According to LAK, LaC6 (P6_3/mmc, no. 194) has a DOS within ~0.4 eV of EF of 0.208 states/eV per atom.

At the SevenNet-0 (machine-learned potential) level, Sc2YN3 (P-3m1) shows a lowest optical phonon frequency at Γ (imaginary shown as negative) of 137.9 cm⁻¹.

At the GGA-PBE level, AgCuAu2Sn2 (Immm) (+1% biaxial strain in the (010) plane) shows an atomic volume of 20.0 A^3/atom.

At the GGA-PBE level, ScGaO3 (I4/mcm, no. 140) shows an electron band mass of 1.65 m₀.

At the GGA-PBE level, zinc blende aluminum arsenide (under uniaxial strain of +1.5% in the [001] direction) shows a static k value of 11.7. Experiment gives unstrained AlAs (zincblende, F-43m) a static permittivity of 10.06.

At the PET-OMat-S (machine-learned potential) level, HfVN2 (P-6m2) shows a bulk modulus B0 of 271 GPa.

At the LDA level, TaRu3 (Pm-3m, no. 221) (under uniaxial strain of +1.5% in the [110] direction) shows a calculated electronic band gap of 0.00 eV.

According to GGA-PBEsol, CdHg2Zn3O6 (Cm) (-3% biaxial strain in the (100) plane) has an atomic volume of 13.7 A^3/atom.

According to GGA-PBE, calcium hydride (CaH2) (Fm-3m, no. 225) (pressurized to 16 GPa) has a crystallographic density Dx of 2.217 g/cm3, a mean NN distance of 2.171 Å and a minimum distance from Ca to any other atom of 2.171 Å. In experiments on CaH2 (Pnma) at ambient pressure, the density is 1.9 g/cm³ (298 K).

At the GGA-PBE level, K7MnAs4 (Pmn2_1, no. 31) shows an atomic volume of 33.1 A^3/atom.

According to PET-OMAD-S (machine-learned potential), Hf3TaTi2N6 (C2/m, no. 12) has an atomic volume of 10.6 A^3/atom.

According to GGA-PBE, Sr2RuSnO6 (I4/m, no. 87) (under uniaxial strain of -0.8% in the [001] direction) has a mean strain normal to the load axis of 0.266 %.